First-principles data

Calculations on trigonal Nb₃ZrC₂N₂ (P3m1) with PET-OMat-S (machine-learned potential) yield a ΔEf of -0.91 eV atom⁻¹.